r2SCAN meta-GGA predicts that Cu4SnGeS2Te4 (space group Pmm2) (1 + 1 superlattice) has a mean distance from Sn to its 4 nearest neighbours of 2.676 Å.